tetragonal AgCuAl$_2$S$_4$ (space group I$\bar{4}$2m), (001) in-plane biaxial strain of +1.5%, no out-of-plane cell relaxation | DFT (r2SCAN) | CBM effective mass: 0.24 m_e
cinnabar-type mercury selenide | LDA (VWN) | CBM effective mass: 1.34 m_e [measured: HgSe (F-43m): electron mass = 0.03 m_e (density-of-states)]
triclinic CuAg$_3$Hg$_2$Si$_2$S$_8$ (space group P1), P = 0.5 GPa | AM05 | CBM effective mass: 0.18 m_e
tetragonal LiNa$_2$AgO$_2$ (space group I4/mmm) | DFT (r2SCAN) | CBM effective mass: 1.35 m_e
rhombohedral C$_3$I$_3$N$_3$ (space group R$\bar{3}$c) | rVV10 | CBM effective mass: 1.11 m_e
monoclinic Mo$_3$Se$_2$S$_2$Te$_2$ (space group Cm), P = 4.5 GPa | hybrid DFT (HSE06) (remark: doubtful) | CBM effective mass: 0.53 m_e
monoclinic C$_4$Cl$_2$F$_6$Te (space group C2/c) | r2SCAN+D4 (remark: doubtful) | CBM effective mass: 3.88 m_e
triclinic YSO (space group P1) | hybrid DFT (HSE06) | CBM effective mass: 0.92 m_e
Cs4HClBr2 (space group P2/m) | DFT (LDA) (remark: doubtful) | CBM effective mass: 0.63 m_e
Pb3S2Te (space group C2/c) | DFT (PBEsol) (remark: doubtful) | CBM effective mass: 0.13 m_e
monoclinic Sn$_3$Si$_2$GeN$_8$ (space group Cm), P = 5 GPa | DFT (r2SCAN) | CBM effective mass: 0.28 m_e
tetragonal Cs$_2$InCl$_5$ (space group P4/mmm) | r2SCAN+D3(BJ) | CBM effective mass: 0.68 m_e
monoclinic KLiZn$_3$O$_4$ (space group Cm), +0.5% isotropic strain within the (001) plane | DFT (r2SCAN) | CBM effective mass: 0.32 m_e
monoclinic Bi$_4$S$_3$Te$_3$ (space group Cm), +1.5% isotropic strain within the (0001) plane | rev-vdW-DF2 (remark: doubtful: it relaxed to a cell whose proportions differ from the given one's by over 8%) | CBM effective mass: 0.29 m_e
double perovskite Cs$_2$AgAuCl$_6$ (space group I4/mmm), under uniaxial strain of +0.8% in the [001] direction | DFT (PBEsol) | CBM effective mass: 0.28 m_e
rhombohedral SrIn$_2$SnO$_6$ (space group R$\bar{3}$) | hybrid DFT (HSE06) | CBM effective mass: 0.34 m_e
monoclinic C$_2$H$_6$Cd (space group P2$_1$/c) | r2SCAN+D3(BJ) | CBM effective mass: 0.93 m_e
monoclinic InGaAl₄Bi₂Sb₄ (space group Cm) | EV93 | CBM effective mass: 0.03 m_e
monoclinic Hg$_3$Bi$_2$S$_2$Cl$_8$ (space group C2/m) | r2SCAN+D3(BJ) | CBM effective mass: 1.43 m_e
monoclinic LiAuH$_2$S$_2$ (space group Pm) | rev-vdW-DF2 | CBM effective mass: 0.24 m_e
CsNaBr2 (space group P4/nmm), -0.75% biaxial strain in the (001) plane | DFT (r2SCAN) | CBM effective mass: 0.37 m_e
orthorhombic RbHg$_2$ScTe$_4$ (space group I222) | rev-vdW-DF2 | CBM effective mass: 0.44 m_e
tetragonal Sn$_3$Ge$_3$Se$_5$Te (space group P4mm) | DFT (r2SCAN) | CBM effective mass: 0.18 m_e
monoclinic Sn$_3$Si$_3$N$_8$ (space group C2) | hybrid DFT (HSE06) | CBM effective mass: 0.29 m_e